crystal & symmetry & functional & computed electronic band gap [eV] & experiment \\
\hline
Pd2ZrSn & P63/mmc & hybrid DFT (HSE06) & 0.00 & - \\
orthorhombic uranium oxide UO3 & P2_12_12_1 & hybrid DFT (HSE06) & 3.77 & UO3 (phase not stated): band gap = 2.3 eV \\
Fe3PdPt2 & Imma & DFT (r2SCAN) & 0.00 & - \\
TlCu2O2 & Imma & hybrid DFT (HSE06) & 2.10 & - \\
trigonal HgGeS & P3m1 & hybrid DFT (HSE06) & 1.03 & - \\
Sr2PaScSb4 & P2/m & hybrid DFT (HSE06) & 0.45 & - \\
FePO4 & P63mc & r²SCAN+U & 3.07 & - \\
Ba2MgAg3 & Fmmm & DFT (r2SCAN) & 0.00 & - \\
Rb2PbPu3O12 & R-3m & hybrid DFT (HSE06) & 2.77 & - \\
monoclinic ytterbium zinc osmium oxide Yb2ZnOsO6 & C2/m & hybrid DFT (HSE06) & 0.86 & - \\
triclinic C4H32Ca3O26P2 & P-1 & hybrid DFT (HSE06) & 6.72 & - \\
trigonal lithium silver iodide LiAgI2 & P3m1 & hybrid DFT (HSE06) & 3.35 & - \\
monoclinic rubidium cerium tin selenide Rb2CeSnSe4 & P2/m & hybrid DFT (HSE06) & 0.80 & - \\
Cs4Na2ScGaF12 & R-3m & DFT (r2SCAN) & 7.60 & - \\
PbCd2ZnF8 & P2/m & hybrid DFT (HSE06) & 4.92 & - \\
trigonal yttrium magnesium gallium germanide YMgGaGe2 & P3m1 & hybrid DFT (HSE06) & 0.00 & - \\